Simulation summary

Q: What does PBEsol give for RuCoIrPdSi8 [Pmm2]?
A: The mean density of states in a window of roughly ±0.4 eV centred on E_F is 0.318 states/eV per atom.

Task: estimate the rev-vdW-DF2 result for HfMoS2Te2 [P3m1] ((0001) in-plane biaxial strain of -0.8%).
Answer: cell length a 3.464 Å, cell parameter along the c axis 13.31 Å, theoretical density 7.125 g/cc, nearest-neighbor distance averaged over all atoms 2.592 Å, smallest first-neighbour distance of hafnium 2.490 Å and longest Hf–neighbour distance in the first coordination sphere 2.490 Å